First-principles data

* Pb$_{3}$O$_{2}$(TeO$_{3}$) (Cmc2$_{1}$, orthorhombic): DFT-r2SCAN ΔE$_{f}$ -1.24 eV atom⁻¹
* Ga2IBr (P-1): r2SCAN+D4 m*$_{DOS}$,e 0.34 m0, closest approach in energy of the next band to the lowest conduction band in the vicinity of the CBM 0.22 eV, minimum directional electron effective mass 0.09 m0, heaviest principal electron mass 1.03 m0, vertical energy gap from the conduction band edge to the next band up 0.28 eV, DOS effective mass m$_{d}$* for holes 0.58 m0
* Ca$_{2}$NiN$_{2}$ (I4/mmm, tetragonal): r2SCAN+rVV10 largest atomic magnetic moment 1.09 μB, net magnetization 0.00 T, min(E$_{non}$-FM) − E$_{FM}$ -63 meV per magnetic atom
* NaCeBr$_{5}$ (I$\bar{4}$, tetragonal): r2SCAN+rVV10 computed minimum direct energy gap 1.28 eV
* ScNi4Be8 (I4/mmm): r2SCAN, from the Fermi surface mean plasma energy ħω_p 5.08 eV
* SrNiP (P63/mmc): DFT-r2SCAN computed E$_{g}$ 0.00 eV
* ZnAl$_{2}$SnAs$_{4}$ (I$\bar{4}$, tetragonal): DFT-r2SCAN net spin moment 0.00 Bohr magnetons per atom
* LiNiSb (P6$_{3}$/mmc, hexagonal), wavelength: 633, thickness: 10: DFT-PBEsol C* 18, solar absorption efficiency of a flat surface 42 %, light transmittance τ$_{v}$ of a layer of thickness 10 nm under daylight illumination 45 %, width of the hyperbolic energy window 0.00 eV, reflectivity difference ΔR between polarisations at λ = 633 nm 12 points, mean absorption cross section per unit volume of a small sphere in water at wavelengths from 400 to 700 nm 27.5 μm² per μm³
* LaAgTi$_{2}$O$_{6}$ (Fm$\bar{3}$m, cubic): DFT-r2SCAN m*$_{DOS}$,e 3.51 m0, minimum directional electron effective mass 0.73 m0, heaviest principal electron mass 0.73 m0, vertical energy gap from the conduction band edge to the next band up 0.00 eV, DOS effective mass m$_{d}$* for holes 4.37 m0, lowest hole effective mass in any crystal direction 2.21 m0
* La$_{3}$Si$_{3}$F$_{2}$ (Amm2, orthorhombic): r2SCAN+rVV10 (remark: the magnetic order is undecided) largest atomic magnetic moment 0.23 μB, net magnetization 0.05 T, magnitude of the spin polarization at the Fermi level 17 %, min(E$_{non}$-FM) − E$_{FM}$ -0.1 meV per magnetic atom
* Sc2CuAl3 (R-3m): DFT-PBEsol computed E$_{g}$ 0.00 eV
* ICl (P2$_{1}$/c, monoclinic): r2SCAN+rVV10 CBM effective mass 1.94 m0
* LiSbSe$_{2}$ (Fd$\bar{3}$m, cubic): r2SCAN, averaged at 300 K average hole effective mass 0.87 m0
* Li$_{2}$Dy$_{3}$O(BO$_{3}$)$_{3}$ (P1, triclinic): r2SCAN, of the electrons alone, at long wavelengths n 1.773, birefringence magnitude 0.078
* ordered CuTe$_{0.5}$Se$_{0.5}$ (P4mm, tetragonal): DFT-r2SCAN energy relative to the most stable decomposition products 22 meV/atom, total density of states (TDOS) at E$_{F}$ 0.64 per eV per atom
* PdPtSe$_{4}$ (C2/m, monoclinic): r2SCAN+rVV10 net spin moment 0.00 Bohr magnetons per atom